Calculated properties

At the G0W0 with spin-orbit coupling level, Au2GeO3 (P2_12_12_1, No. 19) shows a calculated bandgap of 2.39 eV.

According to HSE06, KCuS (Pnma, No. 62) has a calculated bandgap of 2.94 eV.

At the HSE06 level, ordered Mg0.5Hg0.5SnAs2 (I-4, No. 82) shows a calculated bandgap of 0.46 eV.

At the r2SCAN level, HfAg3 (Pmmn, No. 59) shows a calculated bandgap of 0.00 eV.